Simulation summary

individual Pt adatom at the Ag(111) B-step with triangular microfacets by transition-state theory on r2SCAN+rVV10 (remark: this method missed its lab check on barriers; the adatom is metastable, as it's lower once it enters or rearranges the surface) → k_hop,down per path (T = 25 °C) 0.0031 s⁻¹, k_hop,down per path (T = 100 °C) 2.8 s⁻¹, k_hop,down per path (T = 250 °C) 6600 s⁻¹, k_hop,down per path (T = 400 °C) 490000 s⁻¹
amorphous In-Ga-Zn-O (In:Ga:Zn = 4:1:1), Ga atom (neighbours O at 1.80, 1.83 and 1.90 Å; H at 1.69 Å; nearest metal Zn at 2.87 Å; 1.6 Å from the defect) at an O vacancy holding one H (charge +1; as H on metal; the missing O was bonded to 2 In, 1 Ga and 1 Zn; nearest metals Ga at 1.6 Å, Zn at 2.1 Å, In at 2.4 Å, In at 2.5 Å and Ga at 3.2 Å) by r2SCAN ΔSCF (remark: not checked against measurements; a learned potential made the glass; without the cell's charged background, about 0.2 eV higher per unit of positive charge) → Ga 2p binding energy relative to the average for gallium in the defect-free film 0.05 eV
ZnO (P63mc) at a doping level of 2.6×10²¹ cm⁻³ (6.25% substitution of Zn by Mo), q = 0 dopants in a periodic supercell, undoped-host r2SCAN lattice parameters, site symmetry Cs, scalar-relativistic by LAK on r2SCAN geometries (remark: the same calculation in HSE06 missed its lab check; another form is close in energy, and other methods may prefer it) → electron optical effective mass 0.691 m₀, ħω_p 2.30 eV
monoclinic HfO₂, V_{Hf}-W_{Hf}, μ_tot(q = -2) = 0 μB, μ_tot(q = -3) = 1 μB by HSE06 → mass-weighted structural difference ΔQ = (Σ mi ΔR_i²)^½ between charge states -2 and -3 1.90 amu^½ Å, maximum atomic displacement between charge states -2 and -3 0.16 Å
cuprite (Cu₂O), Zn_{Cu}-Zn_{Cu}, ground-state configuration in each charge state by HSEsol (remark: not checked against measurements) → donor level (+/0) above Ev 0.79 eV, pressure derivative of the (+1/0) level position above the valence-band maximum -6 meV/GPa, pressure coefficient of the energy separation from the (+1/0) level up to the CBM 29 meV/GPa
the reaction Ru(acac)2* → Ru(CH3C(O)CHC(CH2)O)(acac)* + H* on Al/Ru-terminated RuAl(110), acac: acetylacetonate by rev-vdW-DF2 (remark: this method missed its lab check) → forward activation barrier from the adsorbed reactant 0.56 eV
the reaction CH3CH(CH3)N* → CH3C(CH3)N* + H* on Al-terminated Ni2Al3(10-11) by harmonic transition-state theory on rev-vdW-DF2 (remark: this method missed its lab check on barriers) → decadic logarithm of the forward rate coefficient in s⁻¹ at 200 °C 7.5, decadic logarithm of the forward rate coefficient in s⁻¹ at 300 °C 8.4, decadic logarithm of the forward rate coefficient in s⁻¹ at 400 °C 9.1, lg(k_rev/s⁻¹) at 300 °C, site-normalised, unit coverages 8.3
Al₃Sc (space group Pm-3m), Br bound to the Al vacancy, Br adjacent to 4 Sc and 8 Al by r2SCAN → lowest of the three local vibrational mode energies of Br (host atoms fixed) 7 meV, second-lowest of the three local vibrational mode energies of Br (host atoms fixed) 12 meV, ħω_max of the three Br modes (fixed host) 12 meV